First-principles data

r2SCAN+rVV10 gives CsAgO in I4/mmm, #139 a bulk modulus of 27 GPa.

PET-OMAD-S (machine-learned potential) gives Hf3CN2 in P-3m1, #164 a bulk modulus of 252 GPa.